DFT results

* the reactant complex of the gas-phase ligand exchange WH2Cp2 + AlCl3 → WH2CpCl + AlCpCl2, singlet: PBE0-D3(BJ)//ωB97X-D3(BJ) (remark: not checked against measurements) enthalpy relative to the separated reactants at 298 K -155.7 kJ mol⁻¹
* monoclinic ZrO2, space group P21/c, with Ga on 6.25% and Ta on 6.25% of cation sites, fully relaxed Zr28Ga2Ta2O64 supercell, one special quasi-random structure: r²SCAN+rVV10 orientationally averaged static dielectric constant, clamped cell 20.2, smallest principal static relative permittivity, strain-clamped 16.6, intermediate principal clamped static permittivity ε^S 21.2, maximum principal value of the clamped static dielectric tensor (constant strain) 22.8
* conversion of surface-bound MoO2F2 and BH2 into surface-bound MoO2F and BH2F on Mo(110): RPBE//rev-vdW-DF2 (remark: this method puts whole depositions too far uphill) energy change of the surface reaction, each species adsorbed on its own 0.03 eV
* interstitial O in amorphous InGaZnO4, at a site where it rests at charge 0 as a peroxide ion, with O bonded to In at 2.22 Å, and O bonded to Ga at 1.92 Å, Ga at 2.08 Å, In at 2.39 Å: HSE (remark: a learned potential made the glass; not checked against measurements, and a related check on crystals missed; one site in one model; includes a lasting rearrangement of the glass) trap level Et − Ev (2-/0) 1.45 eV
* beta-silicon nitride, C–P complex (CSi–PSi), charge -1, atom: C with 3 N at 1.51 to 1.53 Å and 1 Si at 1.95 Å, part of the defect: HSE06 ΔSCF on r²SCAN geometries (remark: such values missed their lab check) C 1s core-level binding energy shift relative to substitutional C on the Si site in charge state 0 -4.20 eV
* the gas-phase reaction ZrCp(OH)3 → ZrCp(OH)2 + OH: a collision-limit estimate on CCSD(T)//PBE0-D3(BJ) (remark: not checked against measurements) maximum possible log10 k∞ at 200 °C, k∞ in s⁻¹ -37.6, maximum possible log10 k∞ at 300 °C, k∞ in s⁻¹ -28.2, maximum possible log10 k∞ at 400 °C, k∞ in s⁻¹ -21.7
* intermediate on the gas-phase potential energy surface for Pt(CH2CHCH2)2 + Si2H6 → Pt(CH2CHCH2)(SiH3) + SiH3CH2CHCH2, singlet, with only the breaking Pt–C and forming Pt–Si bonds present among the reacting bonds: ωB97X-D3(BJ) r(Si–C) for the bond made in the reaction 3.19 Å, bond order (Mayer) of the Si–C bond formed on going from reactants to products 0.11
* O vacancy near the (1-100)-oriented 4H-SiC/SiO2 interface, at a depth of 1.2 Å in amorphous SiO2 from interface 2, 2-fold coordinated by Si: HSE (remark: one site in one model; this method missed its lab check) position of the +2/0 charge transition level relative to the valence-band maximum of 4H-SiC 0.14 eV, E_CBM − ε(+2/0) in 4H-SiC 2.99 eV, E(+2/0) − EV, with EV of amorphous SiO2 2.61 eV, trap level (+2/0) below EC of a-SiO2 4.86 eV